Computed values

Compound, System, Theory, Remark, XPS chemical shift of Hf 4f7/2 from the substrate component [eV]
fluorinated monoclinic HfO2(-111) surface (18.3 F/nm²), "surface Hf atom (bonded to 4 F and 4 O; 2.2 Å below the adsorbate-free surface's top heavy atom) beside reacted AlMe3 (split into CH3Al (on F) and C2H6 (with no bond to the surface)), adsorbed at an areal density of 0.76/nm²", PBEsol ΔSCF on r2SCAN+rVV10 geometries, "its lab check passed, but had no case like this; the surface is metastable, as it has a lower form; other products may be lower; less sure, as electrons probably drifted into a level that the hole pulls down; less sure for a transition metal in a compound", 1.03